Calculated properties

Within HISS, the (010) monoclinic Ge6SiC surface [No. 8] (3.8 Å thick film) is found to have a calculated minimum direct band gap of 1.401 eV. The (110) surface of Sr4Cu2Al3 [C2/m] (11.7 Å film) was studied in HSEsol, where its D(E) averaged from about 0.2 eV below to about 0.2 eV above E_F equals 0.514 states/eV per atom. Sr5CaHfO8 [Immm] was studied in r2SCAN meta-GGA, where its shear modulus (VRH average) equals 61.23 GPa, its isotropic Young's modulus in the Voigt–Reuss–Hill (VRH) scheme equals 151.6 GPa, its enthalpy of mixing ΔH_mix from the Fm-3m end members Sr6HfO8 and Ca6HfO8 equals 12.81 meV per atom, its Hill-averaged Poisson ratio equals 0.238, its isotropic aggregate V_P equals 5.889 km/s and its transverse elastic wave velocity in the polycrystal equals 3.453 km/s. the (110) tetragonal MnFe2CoPt2 surface [No. 99] (7.4 Å thick film) was studied in MACE-MPA-0 (machine-learned potential), where its γ_surf equals 2.02 J m⁻².